Computed values

We ran r²SCAN on monoclinic LiCuMgSiO4 (Pc) and found that its density is 3.65 g/cm3, its energy relative to competing phases is 105 meV/atom and its cohesive energy (E_coh) is 5.27 eV atom⁻¹. We ran r²SCAN on rhombohedral Nd2O3 (R-3c) and found that its density is 6.69 g/cm3 and its energy relative to competing phases is 48 meV/atom. When Nd2O3 (hexagonal, P-3m1) is measured, the density is 7.28 g/cm³. When trigonal Sc2TaS6 (P-31m) is calculated with r²SCAN+D4, the density is 4.02 g/cm3, the energy relative to competing phases is 113 meV/atom and the Fermi-level density of states is 0.39 per eV per atom. We ran r²SCAN on orthorhombic SnO2 (Pbcn) and found that its density is 6.96 g/cm3, its energy relative to competing phases is 15 meV/atom and its cohesive energy (E_coh) is 4.79 eV atom⁻¹. In the lab, SnO2 (P42/mnm) shows a density of 6.95 g/cm³ (298 K) and a cohesive energy of 4.76 eV per atom (heats of formation). We ran r²SCAN on monoclinic Cs3Al3Sb4 (P21/c) and found that its density is 4.23 g/cm3, its energy relative to competing phases is 23 meV/atom and its cohesive energy (E_coh) is 2.78 eV atom⁻¹. When CuTiTaO5 (C2/m) is calculated with r²SCAN, the density is 5.38 g/cm3, the energy relative to competing phases is 41 meV/atom and the cohesive energy (E_coh) is 6.47 eV atom⁻¹. When trigonal Ru9Rh6PdAu8 (P31m) is calculated with r²SCAN, the density is 14.85 g/cm3, the energy relative to competing phases is 61 meV/atom, the cohesive energy (E_coh) is 4.99 eV atom⁻¹ and the Fermi-level density of states is 0.89 per eV per atom. When orthorhombic MoO3 (P212121) is calculated with r²SCAN, the density is 4.22 g/cm3, the energy relative to competing phases is 13 meV/atom and the cohesive energy (E_coh) is 5.59 eV atom⁻¹. Experimentally, MoO3 (rhombic, Pnma) has a density of 4.7 g/cm³ and a cohesive energy of 5.5367 eV per atom (0 K). We ran r²SCAN on orthorhombic TiO2 (Pnma) and found that its density is 3.78 g/cm3 and its cohesive energy (E_coh) is 6.71 eV atom⁻¹. Experimentally, TiO2 (rutile, P42/mnm) has a cohesive energy of 6.6 eV per atom. Experimentally, TiO2 (tetragonal) has a density of 4.25 g/cm³ (theoretical (fully dense)). When triclinic V17S32 (P-1) is calculated with r²SCAN, the density is 3.52 g/cm3, the energy relative to competing phases is 20 meV/atom and the cohesive energy (E_coh) is 4.62 eV atom⁻¹. When trigonal Ca5LaNi9 (P31m) is calculated with r²SCAN+rVV10, the density is 4.34 g/cm3, the energy relative to competing phases is 57 meV/atom, the cohesive energy (E_coh) is 4.05 eV atom⁻¹ and the Fermi-level density of states is 0.75 per eV per atom. We ran r²SCAN+rVV10 on monoclinic ZrSe3 (P21/m) and found that its density is 5.64 g/cm3, its energy relative to competing phases is -61 meV/atom and its cohesive energy (E_coh) is 4.75 eV atom⁻¹.